DFT results

r2SCAN+rVV10 predicts that C11H8N2 (Cc) has a 2p orbital population per C atom (occupied states) of 2.7, a centroid of the occupied C 2p PDOS (E_VBM = 0) of -5.04 eV, a 1s orbital population per H atom (occupied states) of 0.7, a centroid of the occupied H 1s PDOS (E_VBM = 0) of -6.35 eV, a 2p orbital population per N atom (occupied states) of 3.6 and a centroid of the occupied N 2p PDOS (E_VBM = 0) of -5.07 eV. r2SCAN+rVV10 gives AuIrTe2 (R-3m, #166) a 5d orbital population per Au atom (occupied states) of 9.7, a centroid of the occupied Au 5d PDOS (E_VBM = 0) of -3.69 eV, a 5d orbital population per Ir atom (occupied states) of 8.0, a centroid of the occupied Ir 5d PDOS (E_VBM = 0) of -3.04 eV, a 5s orbital population per Te atom (occupied states) of 1.8 and a centroid of the occupied Te 5s PDOS (E_VBM = 0) of -12.26 eV. r²SCAN predicts that La6NiZn5 (Immm) has a 5d orbital population per La atom (occupied states) of 2.6, a lanthanum 5d band centre (filled states only, Fermi level at zero) of -1.71 eV, a 4f orbital population per La atom (occupied states) of 0.2, a lanthanum 4f band centre (filled states only, Fermi level at zero) of -1.03 eV, a 3d orbital population per Ni atom (occupied states) of 8.8 and a nickel 3d band centre (filled states only, Fermi level at zero) of -1.83 eV. r²SCAN gives RbKPbO3 (C2/c, #15) a 6p orbital population per Pb atom (occupied states) of 1.0, a centroid of the occupied Pb 6p PDOS (E_VBM = 0) of -2.42 eV, a 2p orbital population per O atom (occupied states) of 5.0 and a centroid of the occupied O 2p PDOS (E_VBM = 0) of -1.09 eV.